Simulation summary

formula	system	theory	remark	result
otherwise H-passivated GaN(0001) slab in which one Si replaces the nearest like top-layer atom not bonded to the reactive site	reaction CH3* + H* → CH4(g) (recombinative desorption) at two neighbouring top atoms (Ga-CH3 and Ga-H), 3/4 ML H, 1.05 nm² supercell	r2SCAN+rVV10	not checked against measurements; includes a rearrangement after desorption; its electronic state is in doubt	desorption energy of the gaseous product -0.25 eV
HCOOH* → COOH* + H* on Mo(110) precovered with 5.3 Br/nm²	in-plane cell area 1.12 nm²	harmonic transition-state theory on RPBE//rev-vdW-DF2	the layer rearranges into a higher form than its reference, and a lower one may exist; the barrier may be too high, as the path starts above the reactants' lowest state	log10 of the reverse reaction rate per site in s⁻¹ at unit coverages and 300 °C 5.2